Calculated properties

Crystal  Case  Functional  Remark  Lowest segregation energy, referenced to a substitutional site in bulk Al₃Sc (negative values favour segregation) [eV]
Mo_Sc at the Σ5 (210)[001] STGB in L1₂ Al₃Sc  1 solute atom per 1.12 nm²  RPBE  not checked against measurements  -0.39